First-principles data

Compound  Symmetry  Functional  Result
orthorhombic Mn<sub>5</sub>Ni  Amm2  WC  mean density of states in a window of roughly ±0.2 eV centred on E<sub>F</sub> 1.302 states/eV per atom
tetragonal FeNi<sub>4</sub>Pd<sub>3</sub>  I4/mmm  PBEsol  incompressibility 212 GPa
cubic Mo<sub>15</sub>Ta  Pm-3m  r2SCAN  volume 15.8 Å³/atom
trigonal Br<sub>2</sub>GeLa<sub>2</sub>  P-3m1  HSE06+D3  electron effective mass 0.35 mₑ